MnMoV₂ (Fm3̄m), (110) face, 10.4 Å film
functional: optB86b-vdW
calculated band gap: 0.00 eV